Computed values

According to r²SCAN, an O2 molecule at an interstitial site in amorphous InGaZnO with an In:Ga:Zn ratio of 10:1:1 (charge -2, as a peroxide ion, with O bonded to In at 2.16 Å, In at 2.25 Å, and O bonded to Ga at 1.95 Å, In at 2.29 Å) (remark: a learned potential made the glass) has an O–O bond distance of 1.465 Å, a wavenumber of the highest harmonic normal mode of the defect in a frozen host of 892 cm-1 and a ⟨q_Bader⟩ of those O atoms of -0.70 e.

At the r²SCAN level, molecular O2 at an interstitial site in a-In-Zn-O (In:Zn atomic ratio 5:1) (charge -2, as a peroxide ion, with O bonded to In at 2.19 Å, In at 2.47 Å, and O bonded to In at 2.22 Å, In at 2.27 Å, In at 2.28 Å) (remark: a learned potential made the glass) shows an O–O bond distance of 1.489 Å, a wavenumber of the highest harmonic normal mode of the defect in a frozen host of 828 cm-1 and a ⟨q_Bader⟩ of those O atoms of -0.71 e.

At the r²SCAN level, molecular O2 at an interstitial site in a-In-Ga-O (In:Ga atomic ratio 2:1) (0 charge state, spin-triplet O2 molecule, neither O coordinated to a metal) (remark: a learned potential made the glass) shows an O–O bond distance of 1.212 Å, a wavenumber of the highest harmonic normal mode of the defect in a frozen host of 1534 cm-1 and a ⟨q_Bader⟩ of those O atoms of -0.07 e.

According to r²SCAN, the self-trapped-hole peroxide state (q = +2) in amorphous InGaZnO4 quenched at 3 K/ps (charge +2, as a peroxide ion, with O bonded to In at 2.19 Å, In at 2.32 Å, Zn at 2.34 Å, and O bonded to Ga at 2.06 Å, In at 2.37 Å, Zn at 2.46 Å) (remark: a learned potential made the glass) has an O–O bond distance of 1.482 Å, a wavenumber of the highest harmonic normal mode of the defect in a frozen host of 870 cm-1 and a ⟨q_Bader⟩ of those O atoms of -0.71 e.

At the r²SCAN level, an O2 molecule at an interstitial site in amorphous InGaZnO with an In:Ga:Zn ratio of 5:1:3 (charge -2, as a peroxide ion, with O bonded to In at 2.14 Å, In at 2.15 Å, and O bonded to Zn at 1.97 Å, In at 2.27 Å, In at 2.38 Å) (remark: a learned potential made the glass) shows an O–O bond distance of 1.502 Å, a wavenumber of the highest harmonic normal mode of the defect in a frozen host of 871 cm-1 and a ⟨q_Bader⟩ of those O atoms of -0.73 e.

At the r²SCAN level, an interstitial O2 molecule in amorphous In-Ga-Zn oxide (In:Ga:Zn = 2:1:1) (charge -1, as a superoxide ion, with O bonded to In at 2.22 Å, and O bonded to In at 2.18 Å, Ga at 2.28 Å) (remark: a learned potential made the glass) shows an O–O bond distance of 1.321 Å, a wavenumber of the highest harmonic normal mode of the defect in a frozen host of 1170 cm-1 and a ⟨q_Bader⟩ of those O atoms of -0.38 e.

At the r²SCAN level, a peroxide defect formed by hole self-trapping (charge state +2) in amorphous In-Ga-Zn-O (In:Ga:Zn = 3:1:2) (charge +2, as a peroxide ion, with O bonded to Zn at 2.04 Å, In at 2.15 Å, and O bonded to Zn at 2.00 Å, Zn at 2.04 Å, Zn at 2.28 Å) (remark: a learned potential made the glass; the holes would rather be in the valence band) shows an O–O bond distance of 1.492 Å, a wavenumber of the highest harmonic normal mode of the defect in a frozen host of 854 cm-1 and a ⟨q_Bader⟩ of those O atoms of -0.70 e.

At the r²SCAN level, an O2 molecule at an interstitial site in amorphous InGaZnO with an In:Ga:Zn ratio of 1:3:2 (charge 0, as a triplet O2 molecule, with O bonded to In at 2.39 Å, and O bonded to Zn at 2.41 Å) (remark: a learned potential made the glass) shows an O–O bond distance of 1.217 Å, a wavenumber of the highest harmonic normal mode of the defect in a frozen host of 1445 cm-1 and a ⟨q_Bader⟩ of those O atoms of -0.11 e.